Ag4SrPbO4 (#5) / MACE-MPA-0 (machine-learned potential) / cell volume per atom 19.0 Å^3/atom
Cs2CoCl4F2 (#139) / PBEsol+SOC / N(E) within ~0.4 eV of E_F 0.656 states/eV per atom / max. atomic spin moment m_s 0.836 μ_B / maximum absolute local orbital moment 0.279 μ_B
Pt3CuAl2 (P3m1), +2.4% biaxial strain in the (0001) plane / DFT-r2SCAN / lowest q = 0 optical phonon frequency ν_opt (minus sign if imaginary) 36.04 cm⁻¹
HfSSe (#156), ε_biax = -2% in the (0001) plane / PET-OMAD-S+D3(BJ) (machine-learned potential) / E_strained − E_unstrained 7.670 meV per atom / ⟨σ_∥⟩ (tension positive) -2.970 GPa
LiAlTe2 (#156) / HSE03 / calculated E_g^dir 1.659 eV
Na2LiN9 (#12) / PET-OMat-S (machine-learned potential) / cell volume per atom 13.7 Å^3/atom
RbLiCaSe2 (I-4m2) / DFT-PBEsol / E_f -1.40 eV/atom
Cu4BP (#123) / DFT-HSE06 / calculated VBM–CBM gap 0.00 eV
RbK2LaBr6 (#146), cell parameters taken from RbK2LaI6 / WC / calculated VBM–CBM gap 4.10 eV
half-Heusler ZrIrSb / PET-OMAD-S (machine-learned potential) / lowest q = 0 optical phonon frequency ν_opt (minus sign if imaginary) 161.7 cm⁻¹
HfNi2Cu (I4/mmm) / LAK / E_f -0.27 eV/atom
MgLaRhGe2 (#119) / DFT-PBEsol (remark: without LO-TO splitting) / highest optical phonon frequency at Γ 308 cm⁻¹
MgAgF4 (#140) / r2SCAN+SOC / cell volume per atom 11.6 Å^3/atom
Ta3MoGe2C2 (#156) / DFT-PBEsol / bulk modulus 229 GPa
ScCo4Zn (F-43m), +3% uniaxial strain along [111] / DFT-HSE06 / magnetic moment 1.07 Bohr magnetons per atom
MgZrFe4 (F-43m) / DFT-r2SCAN / cell volume per atom 14.4 Å^3/atom
CoGe2 (#58), cell parameters taken from IrGe2 / r2SCAN+rVV10 / N(E) within ~0.2 eV of E_F 0.368 states/eV per atom / max. atomic spin moment m_s 0.895 μ_B
Zn2GeSiP4 (I-42m) / DFT-HSE06 / cell volume per atom 19.5 Å^3/atom
Ta2CrCo (Fm-3m), on the lattice of Ta2CrRu / DFT-PBEsol / magnetic moment 0.27 Bohr magnetons per atom
AgPdZn2 (#123) / MS-B86bl (remark: doubtful) / average band velocity magnitude at E_F 10.14 10⁵ m/s
IrRhIn2 (#123) / DFT-r2SCAN / E_f -0.33 eV/atom
Sr2CuIrIn4 (Amm2) / vdW-DF2 / E_f -0.37 eV/atom
Li2SnGeSeS3 (#8) / SevenNet-l3i5 (machine-learned potential) / Debye temperature from elastic wave velocities 219.5 K
MgCd2SSe2 (#156) / DFT-PBEsol / cell volume per atom 20.7 Å^3/atom